Task: estimate the r2SCAN+rVV10 result for P substituting for S (2-fold site) in Tl4ZrS4 (C2/m) (1 in 12).
Answer: substitution energy E_sub 2.62 eV

Q: What does DFT-LDA give for Br_O in delafossite AgAlO2 (R-3m, No. 166) (1/14 substitution) (remark: doubtful: it includes the strain energy of another functional's geometry)?
A: The substitution energy E_sub is 5.49 eV.

Task: estimate the PET-OMat-S (machine-learned potential) result for Au_Nb (site 2 of 2) in distorted 1T-NbTe2 (1/9 substitution).
Answer: substitution energy E_sub 1.84 eV

Q: What does GGA-PBEsol give for Hf_W in NbWCr2 (P4/mmm, No. 123) (1/8 substitution)?
A: The substitution energy E_sub is 0.34 eV.

Task: estimate the DFT-LDA result for Sb_As in InAsS3 (Pnma, No. 62) (1/8 substitution) (remark: doubtful: it includes the strain energy of another functional's geometry).
Answer: substitution energy E_sub -0.44 eV

Q: What does HSE give for Rb substituting for Cs in Cs2CaF4 (I4/mmm) (1 in 10) (remark: doubtful: it includes the strain energy of another functional's geometry)?
A: The substitution energy E_sub is 0.06 eV.

Task: estimate the HSE result for Ge_C (site 3 of 3) in Y4C5 (Pbam, No. 55) (1/20 substitution).
Answer: substitution energy E_sub 1.91 eV

Q: What does HSE give for Na_K in Rb2KAg3Sb2 (R-3m, No. 166) (1/4 substitution) (remark: doubtful: it includes the strain energy of another functional's geometry)?
A: The substitution energy E_sub is 0.69 eV.

Q: What does DFT-LDA give for Ga_Mo in 2H-MoS2 (P63/mmc, No. 194) (1/8 substitution) (remark: doubtful: it includes the strain energy of another functional's geometry)?
A: The substitution energy E_sub is 5.04 eV.

Task: estimate the SOGGA result for Te_Sb (site 1 of 6) in In5Al3As2Sb6 (Pm, No. 6) (1/12 substitution) (remark: doubtful).
Answer: substitution energy E_sub -0.02 eV

Q: What does r2SCAN+D3(BJ) give for Ir_Ge in Zr3GeO8 (I-42m, No. 121) (1/4 substitution)?
A: The substitution energy E_sub is 5.53 eV.

Q: What does MACE-MPA-0+D3(BJ) (machine-learned potential) give for Se substituting for S in CsCuS (Cmcm) (1 in 12)?
A: The substitution energy E_sub is 0.38 eV.

Q: What does MS-PBEl give for P substituting for C in Hf4ZrC4 (I4/m) (1 in 16) (remark: doubtful: it includes the strain energy of another functional's geometry)?
A: The substitution energy E_sub is 0.50 eV.

Q: What does GGA-PBEsol give for C_N in cubic antiperovskite PdCu3N (1/8 substitution)?
A: The substitution energy E_sub is 0.59 eV.

Task: estimate the r2SCAN+D3(BJ) result for Mg_In in Pd2ZnIn (P4/mmm, No. 123) (1/8 substitution) (remark: doubtful: it includes the strain energy of another functional's geometry).
Answer: substitution energy E_sub -0.65 eV

Q: What does MS1 give for Ba_K (next to 3 Bi and 6 K) in RbK2Bi (P-6m2, No. 187) (1/12 substitution) (remark: doubtful: it includes the strain energy of another functional's geometry)?
A: The substitution energy E_sub is -0.46 eV.

Q: What does DFT-LDA give for Na_In in Bi2Te3-type In2Te3 (R-3m, No. 166) (1/14 substitution) (remark: doubtful: it includes the strain energy of another functional's geometry)?
A: The substitution energy E_sub is 0.24 eV.

Task: estimate the r2SCAN+rVV10 result for Co_Ni in ZrNi2Si2 (I4/mmm, No. 139) (1/10 substitution).
Answer: substitution energy E_sub 0.25 eV

Task: estimate the GGA-PBEsol result for Se_Br in BeCu2Br4 (I-42m, No. 121) (1/20 substitution).
Answer: substitution energy E_sub 1.26 eV

Q: What does HSE give for Ti_Pd in cubic PdSe2 (1/8 substitution)?
A: The substitution energy E_sub is -1.63 eV.

Task: estimate the r²SCAN result for O_N in LiUN2 (I41/amd, No. 141) (1/16 substitution) (remark: doubtful: it includes the strain energy of another functional's geometry).
Answer: substitution energy E_sub -2.76 eV

Q: What does r²SCAN give for Hg_Ga (site 3 of 3) in Sr2Ir3AgGa4 (C222, No. 21) (1/12 substitution)?
A: The substitution energy E_sub is 1.14 eV.

Q: What does GGA-PBEsol give for Sn_Ge (10-fold site) in LaGe5 (Immm, No. 71) (1/20 substitution)?
A: The substitution energy E_sub is 0.00 eV.

Q: What does GGA-PBEsol give for Pb_In in CaLaZnIn (F-43m, No. 216) (1/8 substitution)?
A: The substitution energy E_sub is -0.19 eV.